DFT results

According to Meep, on r²SCAN with the gap of HSE06, tetragonal GaHfNbO₆ (I-4, #82) (gap: HSE06, wavelength: 196, period: 102, width: 30, height: 152) (remark: a lower bound) has a wire grid polarizer contrast ratio at 196 nm of 64.6 dB.